[GGA-PBEsol] orthorhombic MgHfZnGa (Pmmm), (010)-plane biaxial strain: +1.5%: lowest ω_opt(Γ) (< 0 if imaginary) = 116.0 cm-1
[PET-OMat-S (machine-learned potential)] tetragonal IrNiSi4 (P4/mmm): lowest ω_opt(Γ) (< 0 if imaginary) = 122.9 cm-1
[GGA-PBEsol] rhombohedral ZrHgS2 (R-3m): lowest ω_opt(Γ) (< 0 if imaginary) = 21.84 cm-1
[GGA-PBEsol] K6O2Te (P-31m), on the lattice of K6O2Se: lowest ω_opt(Γ) (< 0 if imaginary) = -26.87 cm-1
[GGA-PBEsol] hexagonal Zn3SeC3 (P-6m2): lowest ω_opt(Γ) (< 0 if imaginary) = -341.5 cm-1
[HSE06] W2CoNi (Pmm2): lowest ω_opt(Γ) (< 0 if imaginary) = 69.73 cm-1
[GGA-PBEsol] D022-MgAl3: lowest ω_opt(Γ) (< 0 if imaginary) = 180.2 cm-1
[EAM (force field)] tetragonal TaCu3 (I4/mmm), using the TaNi3 cell parameters: lowest ω_opt(Γ) (< 0 if imaginary) = 164.7 cm-1
[HSE06] tetragonal RhAl7 (P4/mmm): lowest ω_opt(Γ) (< 0 if imaginary) = 67.32 cm-1
[r²SCAN] LaMgNi2Ga2 (P-3m1): lowest ω_opt(Γ) (< 0 if imaginary) = 96.69 cm-1
[r²SCAN] AgGa3As2Se2 (P-4m2), +2.4% biaxial strain in the (110) plane, other dimensions held: lowest ω_opt(Γ) (< 0 if imaginary) = 32.49 cm-1
[GGA-PBEsol] Ge9C (R3m), on the lattice of Si9C: lowest ω_opt(Γ) (< 0 if imaginary) = 34.71 cm-1
[r²SCAN] Pb2HfTiO6 (Imm2): lowest ω_opt(Γ) (< 0 if imaginary) = 39.27 cm-1, average ε_∞ = 5.983, orientationally averaged refractive index in the long-wavelength limit = 2.446
[PET-OMat-S (machine-learned potential)] NbAuAl2 (P4/mmm), -2% biaxial strain in the (100) plane: lowest ω_opt(Γ) (< 0 if imaginary) = 107.4 cm-1
[SevenNet-l3i5 (machine-learned potential)] zircon-type hafnium(IV) silicate, (110)-plane biaxial strain: -1%: lowest ω_opt(Γ) (< 0 if imaginary) = 137.1 cm-1
[HSE06] tetragonal TiZrMo2Si2 (I4mm), using the TiZrTa2Si2 cell parameters: lowest ω_opt(Γ) (< 0 if imaginary) = 137.0 cm-1
[r²SCAN] Ti2TaSn (Cmcm): lowest ω_opt(Γ) (< 0 if imaginary) = 98.17 cm-1
[PET-OMat-S (machine-learned potential)] cubic RuNiPt2 (Fm-3m): lowest ω_opt(Γ) (< 0 if imaginary) = 94.54 cm-1
[MACE-MPA-0 (machine-learned potential)] Al5P3AsSb (R3m): lowest ω_opt(Γ) (< 0 if imaginary) = 50.81 cm-1
[GGA-PBEsol] trigonal TaNbVN3 (P3): lowest ω_opt(Γ) (< 0 if imaginary) = 161.6 cm-1, phonon-limited in-plane resistivity ρ_ab at 300 K = 22.83 μΩ·cm, ρ_ph(300 K) along c = 29.89 μΩ·cm, electron-phonon coupling constant λ = 0.165, electronic mean free path ℓ at 300 K = 15.74 nm
[r²SCAN+D3(BJ)] beta-copper monoiodide (P-3m1): lowest ω_opt(Γ) (< 0 if imaginary) = 31.70 cm-1
[r²SCAN] tetragonal Ba4Se3Te (I4/mmm), [110] axis strained uniaxially by -0.5%: lowest ω_opt(Γ) (< 0 if imaginary) = 48.94 cm-1, average ε_∞ = 4.914, orientationally averaged refractive index in the long-wavelength limit = 2.217
[r²SCAN] hexagonal Zr2N2Te (P63/mmc), (0001)-plane biaxial strain: +2%: lowest ω_opt(Γ) (< 0 if imaginary) = 68.02 cm-1
[GGA-PBEsol] hexagonal ScInS2 (P63/mmc): lowest ω_opt(Γ) (< 0 if imaginary) = 36.89 cm-1
[PET-MAD-S 1.6 (machine-learned potential)] orthorhombic Ir5Pt (Cmmm), (001)-plane biaxial strain: -1%: lowest ω_opt(Γ) (< 0 if imaginary) = 100.1 cm-1
[GGA-PBEsol] hexagonal LaInO3 (lanthanum indium oxide) (P63/mmc), -3% [11-20] uniaxial strain, lateral dimensions fixed: lowest ω_opt(Γ) (< 0 if imaginary) = 66.49 cm-1, average ε_∞ = 4.586, orientationally averaged refractive index in the long-wavelength limit = 2.142
[PET-OMAD-S+D3(BJ) (machine-learned potential)] tetragonal Cd5S3Te2 (I-4m2), -2.25% [001] uniaxial strain, lateral dimensions fixed: lowest ω_opt(Γ) (< 0 if imaginary) = 23.65 cm-1
[r²SCAN] trigonal In3AlN3P (P3m1): lowest ω_opt(Γ) (< 0 if imaginary) = 41.69 cm-1
[PET-OMat-S (machine-learned potential)] tetragonal RbMgAs (P4/nmm): lowest ω_opt(Γ) (< 0 if imaginary) = 67.04 cm-1, directionally averaged lattice thermal conductivity κ_L at 300 K = 2.291 W/mK, 300 K lattice thermal conductivity (LTC) transverse to the c axis = 2.989 W/mK, c-axis phonon thermal conductivity κ_ph at T = 300 K = 0.896 W/mK, average κ_L at 300 K (isotopically pure) = 2.323 W/mK
[GGA-PBEsol] MgMo2O4 (Fd-3m), at 9 GPa: lowest ω_opt(Γ) (< 0 if imaginary) = -495.3 cm-1
[PET-OMat-S (machine-learned potential)] rhombohedral MgHg3SeTe3 (R3m), +1.6% biaxial strain in (0001), no Poisson relaxation: lowest ω_opt(Γ) (< 0 if imaginary) = 18.82 cm-1
[HSE06] rhombohedral Nb2Cr3Mo (R-3m), (0001)-plane biaxial strain: -0.5%: lowest ω_opt(Γ) (< 0 if imaginary) = 163.3 cm-1